When ZrSi5C6 (P3m1) (on the lattice of TiSi5C6) is calculated with DFT-HSE06, the calculated E_gap is 1.25 eV.
When zinc metastannate (R32) is calculated with DFT-PBEsol, the calculated E_gap is 1.13 eV. When ZnSnO3 (phase not stated) is measured, the band gap is 3.5 eV (1e+20 carriers per cm³).